tetragonal MgBeSn2P4 (space group I-4); r2SCAN+rVV10; calculated density 3.70 g/cm³; energy above the convex hull of competing phases 26 meV/atom; cohesive energy per atom 3.67 eV per atom
θ-aluminum(III) oxide; r²SCAN; calculated density 3.62 g/cm³; energy above the convex hull of competing phases 21 meV/atom; cohesive energy per atom 6.43 eV per atom [lab value: density = 3.56 g/cm³ (θ, 293 K); Al2O3 (phase not stated): cohesive energy = 6.386 eV per atom (heats of formation)]
tetragonal AgZn2InS4 (space group I-42m); r²SCAN; calculated density 4.56 g/cm³; energy above the convex hull of competing phases 18 meV/atom; cohesive energy per atom 3.26 eV per atom
orthorhombic Sr2Zn2Al (space group Immm); r²SCAN; calculated density 4.18 g/cm³; energy above the convex hull of competing phases -6 meV/atom; cohesive energy per atom 2.28 eV per atom; density of states at the Fermi level 0.59 per eV per atom
orthorhombic Ag3PSe4 (space group Pmn21); r2SCAN+rVV10; calculated density 5.86 g/cm³; energy above the convex hull of competing phases 15 meV/atom; cohesive energy per atom 3.12 eV per atom
monoclinic Pd3AgBi (space group P21/m); GGA-PBEsol; calculated density 12.55 g/cm³; energy above the convex hull of competing phases 20 meV/atom; density of states at the Fermi level 0.47 per eV per atom
rhombohedral La2CoGaO6 (space group R-3); r2SCAN+U; calculated density 7.34 g/cm³; energy above the convex hull of competing phases -3 meV/atom
orthorhombic SrInAs (space group Pnma); r2SCAN+rVV10; calculated density 5.31 g/cm³; energy above the convex hull of competing phases 13 meV/atom; cohesive energy per atom 3.50 eV per atom; density of states at the Fermi level 0.14 per eV per atom
Ca2ZrO4 (space group C2/m); r²SCAN; calculated density 3.54 g/cm³; energy above the convex hull of competing phases 156 meV/atom; cohesive energy per atom 6.37 eV per atom
cubic LiZr2S4 (space group Fd-3m); r2SCAN+rVV10; calculated density 3.59 g/cm³; energy above the convex hull of competing phases 9 meV/atom; cohesive energy per atom 5.50 eV per atom; density of states at the Fermi level 0.52 per eV per atom
cubic Nd4OsIn (space group F-43m); r²SCAN; calculated density 8.46 g/cm³; energy above the convex hull of competing phases 7 meV/atom; density of states at the Fermi level 0.65 per eV per atom
monoclinic Mn2V3O8 (space group C2/m); r2SCAN+U; calculated density 4.55 g/cm³; energy above the convex hull of competing phases 27 meV/atom
monoclinic Rh3Te4 (space group C2/m); r2SCAN+rVV10; calculated density 8.89 g/cm³; energy above the convex hull of competing phases 3 meV/atom; cohesive energy per atom 4.36 eV per atom; density of states at the Fermi level 0.41 per eV per atom
In2TeSe (space group P-6m2); r2SCAN+rVV10; calculated density 5.58 g/cm³; energy above the convex hull of competing phases 19 meV/atom; cohesive energy per atom 3.15 eV per atom
orthorhombic RbAlSiO4 (space group Pna21); r2SCAN+rVV10; calculated density 3.22 g/cm³; energy above the convex hull of competing phases -48 meV/atom; cohesive energy per atom 6.03 eV per atom [lab value: density = 3.14 g/cm³]
arsenopyrite-type FeSbS; r2SCAN+rVV10; calculated density 7.13 g/cm³; energy above the convex hull of competing phases 59 meV/atom; cohesive energy per atom 3.89 eV per atom [lab value: density = 6.978 g/cm³ (gudmundite, 298 K, X-ray diffraction)]
monoclinic Sr2La2O5 (space group C2/c); r²SCAN; calculated density 5.62 g/cm³; cohesive energy per atom 6.16 eV per atom
monoclinic AlGe (space group P21/c); r²SCAN; calculated density 3.93 g/cm³; cohesive energy per atom 3.70 eV per atom
monoclinic Ho4Mn3RuSi4 (space group Pm); r²SCAN; calculated density 7.71 g/cm³; energy above the convex hull of competing phases 20 meV/atom; density of states at the Fermi level 0.41 per eV per atom
hexagonal Lu3Sc (space group P63/mmc); GGA-PBEsol; calculated density 8.92 g/cm³; energy above the convex hull of competing phases 8 meV/atom; density of states at the Fermi level 1.72 per eV per atom
orthorhombic WSn2 (space group Fddd); r²SCAN; calculated density 11.17 g/cm³; energy above the convex hull of competing phases 268 meV/atom; cohesive energy per atom 4.56 eV per atom; density of states at the Fermi level 0.43 per eV per atom
monoclinic NiTeO4 (space group P21/c); r²SCAN; calculated density 6.33 g/cm³; energy above the convex hull of competing phases -55 meV/atom; cohesive energy per atom 4.17 eV per atom
orthorhombic CsGdCdSe3 (space group Cmcm); r²SCAN; calculated density 5.44 g/cm³; energy above the convex hull of competing phases -11 meV/atom; cohesive energy per atom 3.82 eV per atom [lab value: density = 5.621 g/cm³ (orthorhombic, 153 K, calculated from X-ray cell)]
hexagonal LaPtIn (space group P-62m); GGA-PBEsol; calculated density 10.70 g/cm³; density of states at the Fermi level 0.77 per eV per atom